Calculated properties

| Compound | Symmetry | Case | Method | Remark | Result |
|---|---|---|---|---|---|
| TiC | No. 225 | bismuth at the titanium position, chemical potentials bounded by the elemental phases or spontaneous vacancy formation, competing compounds not considered | RPBE on r²SCAN geometries | not checked against measurements | Bi impurity formation energy in the Ti-rich limit, referenced to bulk Bi 8.08 eV; Bi impurity formation energy in the C-rich limit, referenced to bulk Bi 7.58 eV |
| ZrN | No. 225 | osmium at the zirconium position | RPBE on r²SCAN geometries | not checked against measurements | Os impurity formation energy, referenced to bulk Os and bulk Zr 5.85 eV |